1. HgTh2N2Se2 (P-4m2): hybrid DFT (HSE06) calculated E_g (direct) 1.35 eV, mass density 9.00 g/cc, energy above the lowest-energy combination of other phases 38 meV per atom
2. KSn3SbTe5 (#166): hybrid DFT (HSE06) calculated E_g (direct) 0.38 eV
3. CsHgCl3 (#140): hybrid DFT (HSE06) calculated E_g (direct) 1.48 eV
4. Hg2P2Se6 (#2): hybrid DFT (HSE06) calculated E_g (direct) 2.00 eV